First-principles data

MgS in P42/mnm | WC+SOC | theoretical band gap 3.26 eV
Sc3Sn in Pm-3m, (111) surface, 7.7 Å film | rev-vdW-DF2 | theoretical band gap 0.00 eV
Pd2GeO6 in C2/m, sheet, 2 layers | HSE06+D3(BJ) | theoretical band gap 3.09 eV
HfTiNbMn3 in I4/mmm | rVV10 | theoretical band gap 0.00 eV
K2CdSbH in P2_1/m, (010)-oriented surface, 4.8 Å film | BLYP+D3 | theoretical band gap 1.71 eV
ordered Mg2Si0.5Ge0.5Se4 in F-43m | PBEsol | theoretical band gap 0.00 eV
PbO2 in Pnma | BEEF-vdW | theoretical band gap 0.00 eV [experiment: PbO2 (β, P42/mnm): optical gap 1.7 eV]
Pt3CuAl6 in P3m1, (11-20) surface, 6.3 Å film | HSE03 | theoretical band gap 0.00 eV